The (010) surface of Ba4ZnO in Cmcm was studied in r²SCAN, where its work function equals 2.34 eV.
Al8Pt6Mg(11-23) surface in R-3, No. 148 was studied in r²SCAN, where its work function equals 4.29 eV.
Within r²SCAN, Zr4HfO(71-1) surface in C2/c, No. 15 is found to have a work function of 3.34 eV.
W3Nb2(103) surface in I4/mmm, No. 139 was studied in r²SCAN, where its work function equals 4.33 eV.
The (221) surface of Nb4CoSi in P4/mcc (no spin) was studied in r²SCAN, where its work function equals 4.09 eV.
Within r²SCAN, Ni4FeGd(041) surface in Cmmm, No. 65 is found to have a work function of 3.86 eV.
Within r²SCAN, the (110) surface of Sc2ZrCo in Pnma (no spin) is found to have a work function of 3.66 eV.
Within r²SCAN, antiperovskite CdNi3N(310) surface (no spin) is found to have a work function of 4.59 eV.
In3CuSc5(11-22) surface in P63/mcm, No. 193 was studied in r2SCAN+rVV10, where its work function equals 3.81 eV.
Within r²SCAN, SnSc4O(20-1) surface in C2/c, No. 15 is found to have a work function of 3.81 eV.
Within r2SCAN+rVV10, In2SbTe(110) surface in P4/mmm, No. 123 is found to have a work function of 4.51 eV.
Sn4Ir7B3(11-20) surface in P63/m, No. 176 was studied in r²SCAN, where its work function equals 4.74 eV.